DFT results

[MACE-MPA-0 (machine-learned potential)] KMgH9C2O10 in P-1, neutral lithium interstitial (Li_{i}), 46-atom supercell, elemental reference states: defect formation energy = -1.26 eV
[DFT (LDA)] LaNi6Cu6 in C2/m, neutral Cu vacancy (site 3 of 3), 26-atom cell, from the pure elements (remark: doubtful: it includes the strain energy of another functional's geometry): defect formation energy = 1.37 eV
[DFT-PBEsol] BaSr5Mg4 in P4/mmm, neutral strontium vacancy (VSr) (site 1 of 3), 40-atom supercell, elemental reference states (remark: doubtful): defect formation energy = 1.43 eV
[rVV10] TiSn3S5Se3 in P1, neutral Sn vacancy (site 1 of 3), 24-atom cell, from the pure elements: defect formation energy = 2.53 eV
[SevenNet-l3i5 (machine-learned potential)] SnGe2C in P-6m2, neutral tin vacancy (VSn), 32-atom supercell, elemental reference states: defect formation energy = 3.29 eV
[DFT (r2SCAN)] SnZrCl6 in R-3, neutral Zr vacancy, 32-atom cell, from the pure elements (remark: doubtful: it includes the strain energy of another functional's geometry): defect formation energy = 8.93 eV
[hybrid DFT (HSE06)] CdZn2Te3 in C2221, neutral Cd-on-Zn antisite (site 1 of 2), 24-atom cell, from the pure elements (remark: doubtful: it includes the strain energy of another functional's geometry): defect formation energy = 0.16 eV
[hybrid DFT (HSE06)] Ti2SiMoC4 in P3m1, neutral molybdenum vacancy (VMo) (site 1 of 2), 48-atom supercell, elemental reference states (remark: doubtful: it includes the strain energy of another functional's geometry): defect formation energy = 2.21 eV
[MS0] TaW4Ir5 in P4/mmm, neutral tungsten vacancy (VW) (site 2 of 2), 40-atom supercell, elemental reference states (remark: doubtful: it includes the strain energy of another functional's geometry): defect formation energy = 3.60 eV
[DFT (r2SCAN)] MnIr8 in I4/mmm, neutral nitrogen interstitial (N_{i}), supercell size: 27 atoms, chemical potential limit: Mn-rich (remark: doubtful: it includes the strain energy of another functional's geometry): defect formation energy = 3.05 eV
[DFT (r2SCAN)] AgCd2GaS2Se2 in Pm, neutral S vacancy (next to 2 Cd and 2 Ga), 32-atom cell, from the pure elements: defect formation energy = 3.37 eV
[rev-vdW-DF2] PdCu4 in C2/m, neutral boron interstitial (B_{i}), supercell size: 30 atoms, chemical potential limit: Pd-rich (remark: doubtful: it includes the strain energy of another functional's geometry): defect formation energy = 1.73 eV
[hybrid DFT (HSE06)] Hf2VPd9 in P4/mmm, neutral palladium on the hafnium site (Pd_{Hf}), 24-atom supercell, elemental reference states (remark: doubtful: it includes the strain energy of another functional's geometry): defect formation energy = 4.21 eV
[DFT (r2SCAN)] La9In3O2 in P-3m1, neutral oxygen vacancy (VO), 28-atom supercell, elemental reference states: defect formation energy = 6.47 eV
[r2SCAN+D3(BJ)+SOC] Zr2PtGa2 in P4/mbm, neutral platinum vacancy (VPt), 30-atom supercell, elemental reference states: defect formation energy = 4.21 eV
[DFT (r2SCAN)] MgCoZn12 in C2/m, neutral cobalt on the zinc site (CoZn) (site 2 of 4), 28-atom supercell, elemental reference states: defect formation energy = 0.03 eV
[r2SCAN+SOC] Ga3AlN2P2 in P1, neutral aluminum vacancy (VAl) (4-fold site), 32-atom supercell, elemental reference states: defect formation energy = 2.69 eV
[hybrid DFT (HSE06)] MgZrAu6 in C2/m, neutral gold vacancy (VAu) (next to 8 Au, 2 Mg and 2 Zr), 32-atom supercell, elemental reference states (remark: doubtful: it includes the strain energy of another functional's geometry): defect formation energy = 1.27 eV
[DFT-PBEsol] Ta2MoAlN2 in P4/nmm, neutral tantalum vacancy (VTa) (site 2 of 2), 48-atom supercell, elemental reference states (remark: doubtful): defect formation energy = 0.02 eV
[SG4] Zr6TiC7 in R-3m, neutral N interstitial, 42-atom cell, from the pure elements (remark: doubtful: it includes the strain energy of another functional's geometry): defect formation energy = 1.50 eV
[r2SCAN+rVV10] W3MoS7Se in Pm, neutral selenium interstitial (Se_{i}), 24-atom supercell, elemental reference states (remark: doubtful: the cells may differ in a second way, such as a distortion that only some of them made, so their differences needn't come from the stated change): defect formation energy = 2.87 eV
[hybrid DFT (HSE06)] Pt5Cu7 in C2/m, neutral platinum vacancy (VPt) (site 2 of 3), supercell size: 36 atoms, chemical potential limit: Pt-rich (remark: doubtful: it includes the strain energy of another functional's geometry): defect formation energy = 1.50 eV
[DFT-PBEsol] Mn6ZnGeN2 in P4/mmm, neutral nitrogen on the zinc site (NZn), 40-atom supercell, elemental reference states: defect formation energy = 2.09 eV
[PET-OMAD-S (machine-learned potential)] Ca2Rh4AlSi3 in P-4m2, neutral Si vacancy (5-fold site), 40-atom cell, from the pure elements: defect formation energy = 3.41 eV